formula & case & functional & remark & result \\
\hline
Σ3 (111) symmetric tilt grain boundary about the [1$\bar{1}$0] axis in CsCl-type RuAl, with P substituting for Ru & solute coverage 1.62 atoms/nm² & RPBE & not checked against measurements & E$_{seg}$ at the most stable site vs. the same site type in bulk RuAl (negative if bound) -1.64 eV \\
alpha-quartz SiO$_2$ & H$_{i}$–N$_{O}$ center, charge -1, spin 1/2, about C1 symmetry, nucleus: Si with 4 O at 1.59 to 1.62 Å, 3.85 Å from the atom with the most spin & r2SCAN on HSE06 geometries & this charge is never the stable one & net spin within the atom's Voronoi cell 0.013 electrons \\
4H-SiC & V$_{Si}$–Ge$_{Si}$ center, in the energetically most favorable arrangement on its migration route & r2SCAN meta-GGA & a rival form or path lies close; the pair may not be bound; not checked against measurements & relaxation volume in charge state 0 -5.9 Å^3 \\
amorphous WO$_3$ slab with a surface OH density of 4.1 per nm², modeling the native oxide on tungsten & tetrakis(dimethylamido)hafnium adsorbed, A = 1.46 nm² per cell & transition-state theory on HSE06-D3(BJ)//r2SCAN+rVV10 & not checked against measurements; one patch of a glass that a learned potential made & activation energy for molecular desorption from the Arrhenius equation at 250 °C 1.51 eV; 150 °C rate constant for desorption as the intact molecule, as log10(k/s⁻¹) 3.7; 250 °C rate constant for desorption as the intact molecule, as log10(k/s⁻¹) 7.1; 350 °C rate constant for desorption as the intact molecule, as log10(k/s⁻¹) 9.5; 450 °C rate constant for desorption as the intact molecule, as log10(k/s⁻¹) 11.1 \\
gas-phase dissociative ionization e⁻ + Si(vinyl)Cl2 → SiCl2⁺ + C2H3 + 2 e⁻ & - & PBE0-D3(BJ)//ωB97X-D3(BJ) & not checked against measurements & minimum energy thermochemically required for the reaction at 0 K 11.96 eV \\
zincblende AlSb & Si$_{Sb}$ center, chemical potentials referenced to the elemental phases & r2SCAN+rVV10 with HSE06 band edges & not checked against measurements & midgap formation energy 0.84 eV; equilibrium charge state for a mid-gap Fermi level -1 e \\
gas-phase reaction Ti(NHEt)(NMe2)3 → Ti(NMe2)3 + NHEt & - & a collision-limit estimate on r2SCAN-D4//PBE0-D3(BJ) & not checked against measurements & log10 k$_∞$ (s⁻¹), upper bound, 200 °C -18.9; log10 k$_∞$ (s⁻¹), upper bound, 300 °C -12.2; log10 k$_∞$ (s⁻¹), upper bound, 400 °C -7.5 \\
amorphous In-Ga-Zn-O (In:Ga:Zn = 3:1:2) & O atom (bonded to 1 In and 2 Zn at 1.92 to 2.05 Å), defect-free, melt-quenched sample 1 & r2SCAN meta-GGA & such values missed their lab check; a learned potential made the glass & ¹⁷O quadrupolar coupling constant C_Q 4.55 MHz; η (EFG) 0.38 \\